Simulation summary

## CoNi$_3$Si$_4$ (Pm), 8 GPa
GFN1-xTB (tight binding) results
cell volume per atom: 12 Å3/atom

## Ba$_2$SnPbO$_6$ (P4/mmm)
PBEsol results
a-axis lattice constant: 4.212 Å
lattice constant c: 8.435 Å
density ρ: 7.729 g/cm³
mean nearest-neighbour distance: 2.254 Å
d$_{min}$(Ba–first shell): 2.947 Å
maximum distance from Ba to its first-shell neighbors: 3.014 Å

## PbSi$_2$C$_3$ (P6$_3$mc), +3% biaxial strain parallel to (11$\bar{2}$0)
PET-OMat-S (machine-learned potential) results
strain energy: 25.00 meV/atom
average of the two in-plane principal stresses (tension taken as positive): 9.856 GPa

## NiCu$_4$Al$_7$ (Pmmm)
r2SCAN results
remark: doubtful: it includes the strain energy of another functional's geometry
ΔE$_f$: -0.2 eV per atom

## TaNb2C3 (C2/m), Immm order
PBE results
DOS near E$_F$ (about ±0.4 eV): 0.355 states/eV per atom

## SnMoS$_2$Se$_2$ (P$\bar{6}$m2), +1% biaxial strain parallel to (0001)
rev-vdW-DF2 results
out-of-plane strain normal to (0001): -0.497 %

## indium phosphide
PBE results
Voigt–Reuss–Hill shear modulus: 31.31 GPa
Hill Young's modulus E$_H$: 79.87 GPa
relative energy vs. the wurtzite polymorph: -5.77 meV/atom
lab value: shear modulus = 34 GPa, Young's modulus = 93.8 GPa (zincblende, isotropic polycrystal average)

## ordered W$_{0.5}$Mo$_{0.5}$ (Cmmm), -1.5% biaxial strain parallel to (010)
PBE results
maximum distance from W to its first-shell neighbors: 2.758 Å
out-of-plane strain normal to (010): 1.371 %